Simulation summary

When a zinc-on-silicon substitution (14-fold site) in NbSi4Ti in F222 (25% Zn) is calculated with LDA, the density of states within about 0.4 eV of the Fermi level is 0.553 states/eV per atom.